Computed values

DFT (r2SCAN) predicts that cesium sodium titanium oxide (CsNaTiO3) in Cmcm, no. 63 (temp. 300 K) has a phonon thermal conductivity of 4.5 W/(m·K), a κ_L (isotopically pure) of 4.5 W/(m·K), a phonon thermal conductivity κ_ph in grains of size 100 nm of 3.5 W/(m·K), a lattice contribution to the thermal diffusivity of 2.1 mm²/s, a constant-volume volumetric heat capacity ρc_v of 2.14 MJ/(m³ K) and a mode-heat-capacity-weighted average anharmonic linewidth as a percentage of frequency of 2.7.
DFT-PBEsol predicts that luberoite (Pt5Se4) has an energy below which phonons contribute half of the electrical resistivity at 77 K of 11 meV.
HSE06+SOC gives negative charge carriers (e⁻) in C7H5KOS in C2/c, no. 15 a Seebeck coefficient (1e+18 cm⁻³ doping, 600 K) of -654 μV K⁻¹, a Seebeck coefficient (1e+19 cm⁻³ doping, 600 K) of -456 μV K⁻¹, a Seebeck coefficient (1e+20 cm⁻³ doping, 600 K) of -262 μV K⁻¹ and a Seebeck coefficient (1e+21 cm⁻³ doping, 600 K) of -102 μV K⁻¹.
r²SCAN+U predicts that F5OV3 in C2/m, no. 12 has an average on-site IFC (V) of 266 N/m, an average on-site IFC (O) of 151 N/m and an average on-site IFC (F) of 125 N/m.